First-principles data

With r2SCAN+rVV10, we obtain for In3Te2 (P-3m1) a plasma frequency ωp along a of 3.24 eV, an ωp,b of 3.24 eV, a plasma frequency for light polarized along c of 3.16 eV and a maximum plasma frequency over all directions of 3.24 eV.

Calculations on Zr2RhCu (P21/m) with r2SCAN+rVV10 yield a plasma frequency ωp along a of 3.13 eV, an ωp,b of 2.83 eV, a plasma frequency for light polarized along c of 2.99 eV and a maximum plasma frequency over all directions of 3.14 eV.

Calculations on Cs2BiHgI6 (Fm-3m) with r2SCAN+rVV10 yield a plasma frequency ωp along a of 2.47 eV, an ωp,b of 2.47 eV, a plasma frequency for light polarized along c of 2.47 eV and a maximum plasma frequency over all directions of 2.47 eV.

With r2SCAN+rVV10, we obtain for Ti4As3 (I-43d) a plasma frequency ωp along a of 2.55 eV, an ωp,b of 2.55 eV, a plasma frequency for light polarized along c of 2.55 eV and a maximum plasma frequency over all directions of 2.55 eV.

Calculations on InZr2Se4 (P2/m) with r2SCAN+rVV10 yield a plasma frequency ωp along a of 3.05 eV, an ωp,b of 3.43 eV, a plasma frequency for light polarized along c of 1.44 eV and a maximum plasma frequency over all directions of 3.43 eV.

Calculations on Li2TiAs2 (P-3m1) with r2SCAN+rVV10 yield a plasma frequency ωp along a of 2.21 eV, an ωp,b of 2.21 eV, a plasma frequency for light polarized along c of 1.90 eV and a maximum plasma frequency over all directions of 2.21 eV.

With r2SCAN+rVV10, we obtain for Ta5Ga2As (Fmmm) a plasma frequency ωp along a of 3.38 eV, an ωp,b of 3.00 eV, a plasma frequency for light polarized along c of 2.24 eV and a maximum plasma frequency over all directions of 3.38 eV.

Calculations on Ag4Au4Sn (I4/mmm) with r2SCAN+rVV10 yield a plasma frequency ωp along a of 6.76 eV, an ωp,b of 6.76 eV, a plasma frequency for light polarized along c of 7.54 eV and a maximum plasma frequency over all directions of 7.54 eV.

Calculations on ordered Mg0.5Zn0.5Ag (Fm-3m) with r2SCAN+rVV10 yield a plasma frequency ωp along a of 8.97 eV, an ωp,b of 8.97 eV, a plasma frequency for light polarized along c of 8.97 eV and a maximum plasma frequency over all directions of 8.97 eV.

With r2SCAN+rVV10, we obtain for Hf3Ir (I-42m) a plasma frequency ωp along a of 1.53 eV, an ωp,b of 1.53 eV, a plasma frequency for light polarized along c of 2.29 eV and a maximum plasma frequency over all directions of 2.29 eV.

Calculations on Au3Tl2Te2 (I213) with r2SCAN+rVV10 yield a plasma frequency ωp along a of 3.22 eV, an ωp,b of 3.22 eV, a plasma frequency for light polarized along c of 3.22 eV and a maximum plasma frequency over all directions of 3.22 eV.

With DFT (r2SCAN), we obtain for Pt3Au2 (R-3m) a plasma frequency ωp along a of 6.37 eV, an ωp,b of 6.37 eV and a plasma frequency for light polarized along c of 4.54 eV.

Calculations on Ni3Tl2S2 (R-3m) with r2SCAN+rVV10 yield a plasma frequency ωp along a of 3.08 eV, an ωp,b of 3.08 eV, a plasma frequency for light polarized along c of 2.37 eV and a maximum plasma frequency over all directions of 3.08 eV.

With r2SCAN+rVV10, we obtain for LiAcBi (P4/nmm) a plasma frequency ωp along a of 0.72 eV, an ωp,b of 0.72 eV, a plasma frequency for light polarized along c of 0.51 eV and a maximum plasma frequency over all directions of 0.72 eV.

With r2SCAN+rVV10, we obtain for Na3Sn4S8 (P2/m) a plasma frequency ωp along a of 0.70 eV, an ωp,b of 2.50 eV, a plasma frequency for light polarized along c of 0.84 eV and a maximum plasma frequency over all directions of 2.50 eV.

With r2SCAN+rVV10, we obtain for CaSn2Sb2 (R-3m) a plasma frequency ωp along a of 1.23 eV, an ωp,b of 1.23 eV, a plasma frequency for light polarized along c of 0.83 eV and a maximum plasma frequency over all directions of 1.23 eV.

With r2SCAN+rVV10, we obtain for PdZnIn (Pnma) a plasma frequency ωp along a of 4.92 eV, an ωp,b of 7.77 eV, a plasma frequency for light polarized along c of 6.44 eV and a maximum plasma frequency over all directions of 7.77 eV.

Calculations on SnTaS2 (P63/mmc) with r2SCAN+rVV10 yield a plasma frequency ωp along a of 4.99 eV, an ωp,b of 4.99 eV, a plasma frequency for light polarized along c of 2.51 eV and a maximum plasma frequency over all directions of 4.99 eV.

Calculations on TlHfTe2 (P-3m1) with r2SCAN+rVV10 yield a plasma frequency ωp along a of 4.01 eV, an ωp,b of 4.01 eV, a plasma frequency for light polarized along c of 3.19 eV and a maximum plasma frequency over all directions of 4.01 eV.

Calculations on HfTaC2 (R-3m) with r2SCAN+rVV10 yield a plasma frequency ωp along a of 6.32 eV, an ωp,b of 6.32 eV, a plasma frequency for light polarized along c of 6.69 eV and a maximum plasma frequency over all directions of 6.69 eV.

With r2SCAN+rVV10, we obtain for GaZr4Se8 (F-43m) a plasma frequency ωp along a of 1.79 eV, an ωp,b of 1.79 eV, a plasma frequency for light polarized along c of 1.79 eV and a maximum plasma frequency over all directions of 1.79 eV.

With r2SCAN+rVV10, we obtain for Li2HgBi (F-43m) a plasma frequency ωp along a of 4.65 eV, an ωp,b of 4.65 eV, a plasma frequency for light polarized along c of 4.65 eV and a maximum plasma frequency over all directions of 4.65 eV.

With r2SCAN+rVV10, we obtain for Rb2HgAsI6 (Fm-3m) a plasma frequency ωp along a of 2.77 eV, an ωp,b of 2.77 eV, a plasma frequency for light polarized along c of 2.77 eV and a maximum plasma frequency over all directions of 2.77 eV.

With r2SCAN+rVV10, we obtain for LaGeBi (Cmcm) a plasma frequency ωp along a of 6.03 eV, an ωp,b of 1.74 eV, a plasma frequency for light polarized along c of 5.20 eV and a maximum plasma frequency over all directions of 6.03 eV.